[HSE06 on r2SCAN geometries] a-InGaZnO₄ obtained at a quenching rate of 270 K ps⁻¹, O atom (neighbours Zn at 1.95 Å (which has 4 O), In at 2.10 Å (5 O), In at 2.20 Å (6 O); H at 2.30 Å; 2.3 Å from the defect) at interstitial H (charge 0; as H on metal; nearest metals Zn at 1.8 Å, Zn at 2.0 Å, In at 2.3 Å, Ga at 2.7 Å and Ga at 3.1 Å) (remark: a learned potential made the glass; this form is never the stable one in HSE06): Fermi contact coupling A_iso of ¹⁷O = -33.0 MHz, ¹⁷O HFC tensor principal value of least magnitude = 4.0 MHz, ¹⁷O hyperfine tensor eigenvalue of second-largest magnitude = 4.0 MHz, largest-magnitude ¹⁷O A-tensor principal component = -109 MHz